Calculated properties

## rutile GeO2 (space group P4_2/mnm), indium atom occupying a germanium lattice site
DD-RSH-CAM results
closest indium–oxygen distance, charge state 0: 2.02 angstrom
Δr(In) from the lattice site, q = 0: 0.11 angstrom
closest indium–oxygen distance, charge state -1: 2.06 angstrom
Δr(In) from the lattice site, q = -1: 0.00 angstrom

## MgAl2O4 spinel, indium atom occupying a magnesium lattice site
HSE06 results
closest indium–oxygen distance, charge state +1: 1.99 angstrom
Δr(In) from the lattice site, q = +1: 0.00 angstrom
closest indium–oxygen distance, charge state 0: 2.09 angstrom
Δr(In) from the lattice site, q = 0: 0.00 angstrom
closest indium–oxygen distance, charge state -1: 2.18 angstrom
Δr(In) from the lattice site, q = -1: 0.01 angstrom

## YAG (Y3Al5O12) (space group Ia-3d), indium atom occupying an aluminum lattice site, site 16a, first coordination shell 6 × O, average site–O distance 1.92 Å
r2SCAN results
remark: this charge state isn't settled
closest indium–oxygen distance, charge state +1: 2.11 angstrom
Δr(In) from the lattice site, q = +1: 0.04 angstrom